First-principles data

w-AlN, Zr on the Al site adjacent to Mg on the Al site, charge -1, spin 1/2, about Cs symmetry, nucleus: Al with 4 N at 1.87 to 1.88 Å, 2.96 Å from the atom with the most spin, mean of 2 alike; PBEsol on HSE06 geometries; quadrupole coupling constant CQ(²⁷Al) 2.94 MHz; spin density integrated over the atom's Voronoi cell 0.021 electrons
alpha-Al2O3 in R-3c, missing Al atom adjacent to Hf on the Al site, charge -3, spin 1/2, about C1 symmetry, nucleus: Al with 6 O at 1.86 to 1.95 Å, part of the defect, 3.58 Å from the atom with the most spin; HSE06 (remark: the sign means little, as η is near 1); quadrupole coupling constant CQ(²⁷Al) 5.14 MHz; electric field gradient asymmetry parameter 0.99